ScTaGa2 (Pmn21), on the lattice of ScTaSn2; DFT (PBEsol); mean distance to the nearest neighbour 2.778 Å; mean distance from the Ga site to its 9 nearest neighbours 2.905 Å
ordered Ba0.5Ca0.5F2 (P4/mmm), +3% biaxial strain in the (001) plane, other dimensions held; r2SCAN meta-GGA; mean distance to the nearest neighbour 2.519 Å; shortest distance from F to its first shell of neighbours 2.491 Å; longest distance from F to its first shell of neighbours 2.966 Å
In3Ag3P2 (Pmmm), on the lattice of Na3Ag3P2; DFT (PBEsol); mean distance to the nearest neighbour 2.591 Å; mean distance from the In site to its first shell of neighbours 2.720 Å
Bi2GaSbTe6, 2D form, on the lattice of Bi2InSbTe6; r2SCAN meta-GGA; mean distance to the nearest neighbour 2.854 Å; height between the outermost atoms 7.836 Å; mean distance from the Ga site to its 6 nearest neighbours 3.166 Å
Pt2Ge (Pnma), on the lattice of Ni2Ge; DFT (PBEsol); mean distance to the nearest neighbour 2.342 Å; mean distance from the Pt site to its 13 nearest neighbours 2.588 Å
SnPbSi2O8 (Pm), on the lattice of SnGeSi2O8; DFT (PBEsol); mean distance to the nearest neighbour 1.824 Å; mean distance from the Pb site to its 6 nearest neighbours 2.065 Å
KCs3BrICl2 (P4/mmm), +4.5% shear strain between [001] and [100]; DFT (PBEsol); mean distance to the nearest neighbour 3.481 Å; shortest distance from Cl to its first shell of neighbours 3.481 Å; longest distance from Cl to its first shell of neighbours 3.584 Å
NaCrO2 (C2/m), +3.38% shear strain between [010] and [001]; r2SCAN meta-GGA; mean distance to the nearest neighbour 2.085 Å; shortest distance from Cr to its first shell of neighbours 2.013 Å; longest distance from Cr to its first shell of neighbours 2.019 Å